Calculated properties

When the fourth first-order saddle point for rupture of the Si-N bond of the SiF3-N(CH3)SiH3 cluster (a model of SiCN) by OH⁻ in aqueous solution (3 further explicit waters, etchant at 1 mol/L, associative path; at this point: Si-N breaks) is calculated with B3LYP-D4/C-PCM, the Si(central)–N(leaving) bond length is 2.287 Å and the magnitude of the unstable-mode frequency is 158 cm-1.